First-principles data

YLaMgO4 in I4mm, #107, 2 GPa by r²SCAN (remark: doubtful) → hole mass (harmonic mean over directions) 1.714 m_e
cubic HfSrO3, 3 GPa by BLYP (remark: doubtful) → hole mass (harmonic mean over directions) 1.324 m_e
Ti2PbSrO6 in P4/mmm, #123 by LDA (remark: doubtful) → hole mass (harmonic mean over directions) 1.409 m_e
Na2Te in Fm-3m by MS2 → hole mass (harmonic mean over directions) 0.737 m_e
Na3ClI2 in P-3m1, #164 by LDA → hole mass (harmonic mean over directions) 0.800 m_e, shear modulus (Hill average) 12.80 GPa, Young's modulus (Hill average) 32.87 GPa, elastic constant C11 41.70 GPa, elastic constant C12 15.96 GPa
ScAlGaN3 in P3m1 by GGA-PBEsol → hole mass (harmonic mean over directions) 0.669 m_e, shear modulus (Hill average) 142.5 GPa, Young's modulus (Hill average) 354.7 GPa, elastic constant C11 469.1 GPa, elastic constant C12 131.7 GPa
AlCu2ScO4 in C2/m, #12, +1.5% (001) biaxial strain by GGA-PBEsol (remark: doubtful) → hole mass (harmonic mean over directions) 2.931 m_e, energy relative to the unstrained cell 4.727 meV/atom
GeScSb3S7 in P3m1, #156 by rVV10 → hole mass (harmonic mean over directions) 0.941 m_e, shear modulus (Hill average) 22.93 GPa, Young's modulus (Hill average) 57.98 GPa, elastic constant C11 97.48 GPa, elastic constant C12 32.19 GPa
ZrPbO3 in Pnma, #62, uniaxial [010] strain of +2% by GGA-PBE (remark: doubtful) → hole mass (harmonic mean over directions) 0.867 m_e
Al3Ga4N7 in R3m, #160 by LDA → hole mass (harmonic mean over directions) 0.705 m_e
W3MoS8 in P-6m2, at 3 GPa by PBE+D3(BJ) → hole mass (harmonic mean over directions) 0.579 m_e
Al2LuLaO6 in Imm2, #44, -1% (100) biaxial strain by GGA-PBE (remark: doubtful) → hole mass (harmonic mean over directions) 1.788 m_e